Calculated properties

δ-Al3Ni2 in P-3m1, +0.75% shear strain between [1-100] and [0001] / r2SCAN meta-GGA / density of electronic states g(E) within roughly 0.2 eV on either side of the Fermi level 0.237 states/eV per atom / strain energy per atom 0.228 meV/atom / shear stress 0.741 GPa
Zr6NiIn2 in P-62m / r2SCAN meta-GGA / density of electronic states g(E) within roughly 0.2 eV on either side of the Fermi level 1.184 states/eV per atom
cubic perovskite BaSiO₃ / SevenNet-l3i5+D3(BJ) (machine-learned potential) / Hill shear modulus 107.9 GPa / E_VRH 275.0 GPa / elastic tensor component C11 257.3 GPa / elastic tensor component C12 176.4 GPa / elastic tensor component C44 202.9 GPa / Hill-averaged Poisson ratio 0.275
rhombohedral Ni-Au-Sn compound Ni₂AuSn₄ in R3̄m, No. 166, at 4 gigapascals / DFT (PBEsol) / density of electronic states g(E) within roughly 0.2 eV on either side of the Fermi level 0.345 states/eV per atom